Calculated properties

Within RPBE//rev-vdW-DF2, C2H2/Mo(111) (remark: the same calculation in rev-vdW-DF2 missed its lab check on binding energies) is found to have an adsorption free energy in the harmonic approximation at 200 °C and 10 Pa of -1.40 eV, an adsorption free energy in the harmonic approximation at 300 °C and 10 Pa of -1.14 eV and an adsorption free energy in the harmonic approximation at 400 °C and 10 Pa of -0.88 eV.

Within optB88-vdW//rev-vdW-DF2, SiBr3Cl/MoSi2(110) (tetragonal phase, Mo/Si-terminated) (remark: the same calculation in rev-vdW-DF2 missed its lab check on binding energies) is found to have an adsorption free energy in the harmonic approximation at 200 °C and 10 Pa of -1.21 eV, an adsorption free energy in the harmonic approximation at 300 °C and 10 Pa of -0.95 eV and an adsorption free energy in the harmonic approximation at 400 °C and 10 Pa of -0.70 eV.

Within optB88-vdW//rev-vdW-DF2, Al(acac)(CH3)2 adsorbed on Ru(10-11) (acac: acetylacetonate) (remark: the same calculation in rev-vdW-DF2 missed its lab check on binding energies) is found to have an adsorption free energy in the harmonic approximation at 200 °C and 10 Pa of -1.29 eV, an adsorption free energy in the harmonic approximation at 300 °C and 10 Pa of -0.95 eV and an adsorption free energy in the harmonic approximation at 400 °C and 10 Pa of -0.60 eV.

Within optB88-vdW//rev-vdW-DF2, the CH3F adsorbate on the Ni/Si-terminated NiSi(111) facet (remark: the same calculation in rev-vdW-DF2 missed its lab check on binding energies) is found to have an adsorption free energy in the harmonic approximation at 200 °C and 10 Pa of 0.69 eV, an adsorption free energy in the harmonic approximation at 300 °C and 10 Pa of 0.88 eV and an adsorption free energy in the harmonic approximation at 400 °C and 10 Pa of 1.06 eV.